Simulation summary

compound & symmetry & system & functional & result & measured \\
\hline
BeFe$_{4}$V$_{2}$Si(201) slab & P4/mmm, #123 & ISPIN = 1 & GGA-PBEsol & specific surface energy 3.70 J/m^2 & - \\
Al$_{2}$RhFe & P4/mmm, #123 & - & r²SCAN & volume per atom 12.9 Å³/atom & - \\
AuIrTa$_{6}$(221) slab & Pm-3, #200 & - & r²SCAN & specific surface energy 2.88 J/m^2 & - \\
BiTa$_{7}$P & P4/nmm, #129 & - & r2SCAN+rVV10 & heat of formation -0.15 eV/atom & - \\
ZnGe$_{2}$P$_{2}$ & F222, #22 & - & r2SCAN+rVV10 & volume per atom 20.3 Å³/atom & - \\
Hg$_{2}$AuIrRh$_{2}$Y$_{2}$ & Pmmm, #47 & - & r2SCAN+rVV10 & heat of formation -0.55 eV/atom & - \\
WSr$_{3}$P$_{4}$ & P2$_{1}$/c, #14 & - & r²SCAN & volume per atom 27.8 Å³/atom & - \\
Ni$_{4}$MoP & Pnma, #62 & - & r²SCAN & volume per atom 11.3 Å³/atom & - \\
RuScAg$_{2}$O$_{5}$ & C2/m, #12 & - & r²SCAN & heat of formation -1.54 eV/atom & - \\
WMn$_{2}$O$_{5}$ & P2$_{1}$/c, #14 & - & r2SCAN+U & crystallographic density D$_{x}$ 5.94 g cm⁻³; energy relative to competing phases 17 meV atom⁻¹ & - \\
SrZrB$_{2}$O$_{6}$ & P-31c, #163 & - & r²SCAN & total magnetic moment per atom 0.00 μ_B/atom & - \\
Cu$_{4}$BiO$_{4}$ & P1, #1 & - & r2SCAN+rVV10 & crystallographic density D$_{x}$ 7.74 g cm⁻³; energy relative to competing phases 70 meV atom⁻¹; cohesive energy E$_{c}$ 4.15 eV/atom; total density of states (TDOS) at E$_{F}$ 0.09 per eV per atom & - \\
α-B & R-3m & - & r²SCAN & shear modulus G 210 GPa; modulus of elasticity 476 GPa & B (phase not stated): shear modulus = 203 GPa, Young's modulus = 441 GPa (approximate) \\
AlVO$_{4}$B & P2$_{1}$/c, #14 & - & r2SCAN+DMFT at 600 K & share of the density of states projected onto magnetic ions at the poorer gap edge in dynamical mean-field theory (0 if there is no gap or a wide band sets it) 35 % & - \\
CoTaB & P-62m, #189 & - & r²SCAN & crystallographic density D$_{x}$ 12.76 g cm⁻³; energy relative to competing phases -24 meV atom⁻¹; cohesive energy E$_{c}$ 6.91 eV/atom; total density of states (TDOS) at E$_{F}$ 0.36 per eV per atom & - \\
VFe4Si2 & P42/mnm & - & r²SCAN & crystallographic density D$_{x}$ 6.38 g cm⁻³; energy relative to competing phases 190 meV atom⁻¹; cohesive energy E$_{c}$ 4.79 eV/atom; total density of states (TDOS) at E$_{F}$ 0.61 per eV per atom & - \\
PrZn3WN5 & P21 & - & r²SCAN & heat of formation -0.61 eV/atom & - \\
CrB-type GaSc & - & - & r²SCAN & shear modulus G 52 GPa; modulus of elasticity 129 GPa & - \\
Sn$_{4}$RuFe$_{3}$Zr$_{3}$Sc & Pm, #6 & - & r²SCAN & volume per atom 19.3 Å³/atom & - \\
CoMn$_{22}$B$_{6}$ & Fm-3m, #225 & - & r²SCAN & total magnetic moment per atom 0.29 μ_B/atom & - \\
Ta$_{2}$Sc$_{2}$N & I4$_{1}$22, #98 & - & r²SCAN & heat of formation -0.44 eV/atom & - \\
K2Se2O7 & C2/c & (010) surface & r²SCAN & specific surface energy 0.21 J/m^2 & - \\
CoLa$_{2}$Sb$_{3}$ & P4/nmm, #129 & - & r2SCAN+rVV10 & volume per atom 27.6 Å³/atom & - \\
NiTl$_{2}$GeO$_{5}$ & C2/m, #12 & - & r2SCAN+U & crystallographic density D$_{x}$ 8.38 g cm⁻³; energy relative to competing phases 113 meV atom⁻¹; total density of states (TDOS) at E$_{F}$ 0.02 per eV per atom & - \\